With HSE06 (partly with r2SCAN force constants) + T-matrix and Boltzmann transport, we obtain for a Re_Al center in corundum (alumina) (charge +1, 3 unpaired electrons, no free-carrier scattering, 1e20 defects/cm³) (remark: the same calculation in r2SCAN missed its lab check on dopants that give free carriers; the defect's scattering is probably a little low; leaves out scattering by the defect's spin or reorientation) an average inverse relaxation time for phonon-defect scattering at 2 THz of 4.1 ns⁻¹, an average inverse relaxation time for phonon-defect scattering at 3 THz of 41 ns⁻¹, an average inverse relaxation time for phonon-defect scattering at 4 THz of 350 ns⁻¹, an average inverse relaxation time for phonon-defect scattering at 6 THz of 160 ns⁻¹, an average inverse relaxation time for phonon-defect scattering at 8 THz of 110 ns⁻¹ and an average inverse relaxation time for phonon-defect scattering at 12 THz of 130 ns⁻¹.
With HSE06 (partly with r2SCAN force constants) + T-matrix and Boltzmann transport, we obtain for interstitial H in zinc-blende AlAs (space group F-43m) (charge +1, no free-carrier scattering, 1e20 defects/cm³) (remark: the same calculation in r2SCAN missed its lab check on dopants that give free carriers; the defect's scattering is probably a little low; rough, as an atom is too loosely held to be harmonic) an average inverse relaxation time for phonon-defect scattering at 0.5 THz of 0.10 ns⁻¹, an average inverse relaxation time for phonon-defect scattering at 1 THz of 2.8 ns⁻¹, an average inverse relaxation time for phonon-defect scattering at 1.5 THz of 64 ns⁻¹, an average inverse relaxation time for phonon-defect scattering at 2 THz of 120 ns⁻¹, an average inverse relaxation time for phonon-defect scattering at 3 THz of 57 ns⁻¹ and an average inverse relaxation time for phonon-defect scattering at 4 THz of 35 ns⁻¹.